Computed values

Task: estimate the r²SCAN+rVV10 result for the reaction Si-H* + Ru(cymene)(chd) → Si-Ru(cymene)(chd·H)* (Ru(cymene)(chd) = (1,3-cyclohexadiene)(p-cymene)ruthenium) on 2×1-reconstructed Si(100) with both atoms of each dimer terminated by one H apiece (surface cell area 1.18 nm²) (remark: the path runs on past a lower product).
Answer: final-state (FS) bond length of the new H–C bond 1.23 Å and final-state (FS) bond length of the new Ru–Si bond 2.44 Å

Task: estimate the r²SCAN+rVV10 result for the reaction O-H* + IiPr → O* and (IiPr·H)* (IiPr = 1,3-diisopropylimidazol-2-ylidene) on a-SiO₂ (4.1 OH/nm²) (surface cell area 1.45 nm²) (remark: one patch of a glass that a learned potential made; the reference surface relaxed to a lower form; the slab has a lower form).
Answer: final-state (FS) bond length of the new H–C bond 1.09 Å

Task: estimate the r²SCAN+rVV10 result for the reaction C2H5* → H* + C2H4(g) (β-hydride elimination; the group's β H atom goes to the C atom that bore the alkyl) at two neighbouring top atoms (C-C2H5 and C-H) on otherwise H-covered (000-1) surface of 4H-SiC (0.98 nm² supercell).
Answer: formed H-C bond length in the final state (FS) 1.10 Å